## AgAu$_3$Al [Cm]
EAM (force field) results
remark: doubtful: it relaxed to a cell whose proportions differ from the given one's by over 8%
shear modulus (Hill average): 28.83 GPa
Young's modulus (Hill average): 80.72 GPa
highest zone-centre vibration of the computed cell: 229.2 cm⁻¹
energy of mixing from Au4Al and Ag4Al in the I4/m structure: -32.95 meV/atom
Poisson's ratio (Hill average): 0.400
longitudinal speed of sound in a polycrystal: 3.476 km/s

## Cu$_2$HgIn$_2$SeS$_4$ [Cm]
PET-OMAD-S (machine-learned potential) results
shear modulus (Hill average): 20.59 GPa
Young's modulus (Hill average): 55.93 GPa
highest zone-centre vibration of the computed cell: 321.7 cm⁻¹
energy of mixing from Cu2HgIn2S5 and Cu2HgIn2Se5 in the Cm structure: 4.270 meV/atom
Poisson's ratio (Hill average): 0.358
longitudinal speed of sound in a polycrystal: 4.045 km/s

## Na$_4$AuCl$_3$ [Pm$\bar{3}$m]
PBEsol results
shear modulus (Hill average): 12.72 GPa
Young's modulus (Hill average): 32.38 GPa
elastic constant C11: 51.88 GPa
elastic constant C12: 9.66 GPa
elastic constant C44: 8.95 GPa

## YAg$_2$Al$_3$ [P6/mmm]
MACE-MPA-0 (machine-learned potential) results
shear modulus (Hill average): 52.09 GPa
Young's modulus (Hill average): 132.6 GPa
elastic constant C11: 157.7 GPa
elastic constant C12: 60.25 GPa
elastic constant C13: 61.13 GPa
elastic constant C33: 197.7 GPa

## Ac4AsPH4Br2 [C2/m]
PET-MAD-S 1.6 (machine-learned potential) results
shear modulus (Hill average): 34.35 GPa
Young's modulus (Hill average): 81.43 GPa
highest zone-centre vibration of the computed cell: 959.0 cm⁻¹
energy of mixing from Ac2PH2Br and Ac2AsH2Br in the P-3m1 structure: 1.530 meV/atom
Poisson's ratio (Hill average): 0.185
longitudinal speed of sound in a polycrystal: 3.518 km/s

## Zr2TiIr2In3 [Amm2]
PET-OMat-S (machine-learned potential) results
shear modulus (Hill average): 56.84 GPa
Young's modulus (Hill average): 147.8 GPa
Poisson's ratio (Hill average): 0.300
longitudinal speed of sound in a polycrystal: 4.420 km/s
transverse speed of sound in a polycrystal: 2.363 km/s
elastic Debye temperature: 291.6 K

## Al$_3$GaSb$_3$P [R3m]
PET-OMat-S (machine-learned potential) results
shear modulus (Hill average): 30.93 GPa
Young's modulus (Hill average): 77.83 GPa
highest zone-centre vibration of the computed cell: 354.7 cm⁻¹
energy of mixing from Ga4Sb3P and Al4Sb3P in the P-43m structure: 0.763 meV/atom
Poisson's ratio (Hill average): 0.258
Vickers hardness (empirical estimate): 4.670 GPa

## InAl3N2As2 [P3m1]
PBEsol results
shear modulus (Hill average): 36.77 GPa
Young's modulus (Hill average): 97.95 GPa
elastic constant C11: 143.1 GPa
elastic constant C12: 69.84 GPa
elastic constant C13: 67.85 GPa
elastic constant C33: 181.9 GPa

## Cd$_2$Zn$_2$S$_3$Te [P3m1]
PBEsol results
shear modulus (Hill average): 19.71 GPa
Young's modulus (Hill average): 53.13 GPa
elastic constant C11: 81.34 GPa
elastic constant C12: 44.96 GPa
elastic constant C13: 40.06 GPa
elastic constant C33: 114.7 GPa

## RbKCa2Sb2 [P4mm]
PBEsol results
shear modulus (Hill average): 9.64 GPa
Young's modulus (Hill average): 24.91 GPa
elastic constant C11: 39.52 GPa
elastic constant C12: 4.85 GPa
elastic constant C13: 14.58 GPa

## NbW3 [Fm-3m]
PET-OMAD-S (machine-learned potential) results
shear modulus (Hill average): 98.28 GPa
Young's modulus (Hill average): 261.6 GPa
elastic constant C11: 392.5 GPa
elastic constant C12: 190.0 GPa
elastic constant C44: 96.36 GPa
Poisson's ratio (Hill average): 0.331

## CuMg$_3$Zn$_2$ [Amm2]
PET-OMat-S (machine-learned potential) results
shear modulus (Hill average): 22.69 GPa
Young's modulus (Hill average): 57.89 GPa
Poisson's ratio (Hill average): 0.276
longitudinal speed of sound in a polycrystal: 4.253 km/s
transverse speed of sound in a polycrystal: 2.366 km/s
elastic Debye temperature: 298.0 K